Computed values

According to r2SCAN+rVV10+SOC, KHg2AlS4 in I222 (0.5 GPa) has a computed smallest direct gap of 2.154 eV.
At the PBEsol level, Zn3CdO8 in R-3 shows a hole mass (harmonic mean over directions) of 1.125 m_e, a shear modulus (Hill average) of 57.09 GPa, a Young's modulus (Hill average) of 151.7 GPa, a highest zone-centre vibration of the computed cell of 858.0 cm⁻¹, an energy of mixing from ZnO2 and CdO2 in the Pa-3 structure of 19.82 meV/atom and a Poisson's ratio (Hill average) of 0.329.